Calculated properties

According to HSE, Rb<sub>2</sub>ZnF<sub>4</sub> (I4/mmm, #139) (keeping the Rb<sub>2</sub>CdF<sub>4</sub> lattice) has a mean distance to the nearest neighbour of 2.310 Å and a mean distance from the Zn site to its 6 nearest neighbours of 2.132 Å.

At the r²SCAN level, BaCdCu2Zn (I-4m2) (on the lattice of BaCdAu2Zn) shows a mean distance to the nearest neighbour of 2.883 Å and a mean distance from the Cu site to its 5 nearest neighbours of 2.777 Å.

At the r²SCAN level, CaIrRh (Imma, #74) (keeping the SrIrRh lattice) shows a mean distance to the nearest neighbour of 2.834 Å and a mean distance from the Ca site to its 16 nearest neighbours of 3.226 Å.

At the GGA-PBEsol level, SrScZn<sub>4</sub> (Pmmm, #47) (keeping the CaScZn<sub>4</sub> lattice) shows a mean distance to the nearest neighbour of 2.620 Å and a mean distance from the Sr site to its 14 nearest neighbours of 3.117 Å.

At the r²SCAN level, TaW3Mo4 (Pmmm) (on the lattice of TaV3Mo4) shows a mean distance to the nearest neighbour of 2.666 Å and a mean distance from the W site to its first shell of neighbours of 2.822 Å.

According to HSE, Ca<sub>3</sub>SeC<sub>3</sub> (P-6m2, #187) (+2% biaxial strain parallel to (0001), zero out-of-plane strain) has a mean distance to the nearest neighbour of 2.151 Å, a shortest distance from C to its first shell of neighbours of 1.328 Å and a longest distance from C to its first shell of neighbours of 1.328 Å.

According to r²SCAN, Sr3TiAl2O9 (P-3m1) (+1% biaxial strain in the (0001) plane, other dimensions held) has a mean distance to the nearest neighbour of 2.078 Å, a shortest distance from Al to its first shell of neighbours of 1.911 Å and a longest distance from Al to its first shell of neighbours of 1.919 Å.

At the HSE level, Mg3CdSe4 (Cmmm) (on the lattice of Mg3ZnSe4) shows a mean distance to the nearest neighbour of 2.690 Å and a mean distance from the Cd site to its 6 nearest neighbours of 2.759 Å.

According to r²SCAN, MgWS<sub>4</sub> (P2/c, #13) (-4.5% biaxial strain parallel to (100), zero out-of-plane strain) has a mean distance to the nearest neighbour of 2.286 Å, a shortest distance from W to its first shell of neighbours of 2.206 Å and a longest distance from W to its first shell of neighbours of 2.509 Å.

According to r²SCAN, Co<sub>2</sub>ZnGe<sub>2</sub> (P-3m1, #164) (keeping the Co<sub>2</sub>SiGe<sub>2</sub> lattice) has a mean distance to the nearest neighbour of 2.379 Å and a mean distance from the Zn site to its 6 nearest neighbours of 2.404 Å.

According to r²SCAN, NiMnCo2B2 (Fmm2) (+0.75% shear strain between [001] and [100]) has a mean distance to the nearest neighbour of 2.131 Å, a shortest distance from Ni to its first shell of neighbours of 2.153 Å and a longest distance from Ni to its first shell of neighbours of 2.714 Å.

According to r²SCAN, OsSbS (P21/c) (on the lattice of FeSbS) has a mean distance to the nearest neighbour of 2.332 Å and a mean distance from the Os site to its 3 nearest neighbours of 2.280 Å.

According to r²SCAN, LaBi4AgS8 (R3m) (on the lattice of LaIn4AgS8) has a mean distance to the nearest neighbour of 2.549 Å and a mean distance from the Bi site to its first shell of neighbours of 2.686 Å.

At the r²SCAN level, NbCu<sub>2</sub>Al<sub>3</sub> (P4/mmm, #123) (keeping the NbPd<sub>2</sub>Al<sub>3</sub> lattice) shows a mean distance to the nearest neighbour of 2.656 Å and a mean distance from the Cu site to its 8 nearest neighbours of 2.609 Å.

At the HSE level, Cs<sub>3</sub>Au<sub>2</sub>I (Immm, #71) (-3% strain along [001], no Poisson relaxation) shows a mean distance to the nearest neighbour of 3.702 Å, a shortest distance from Cs to its first shell of neighbours of 3.672 Å and a longest distance from Cs to its first shell of neighbours of 3.823 Å.

At the r²SCAN level, Al<sub>2</sub>WO<sub>6</sub> (P-31m, #162) (-3.6% biaxial strain parallel to (0001), zero out-of-plane strain) shows a mean distance to the nearest neighbour of 1.845 Å, a shortest distance from Al to its first shell of neighbours of 1.839 Å and a longest distance from Al to its first shell of neighbours of 1.839 Å.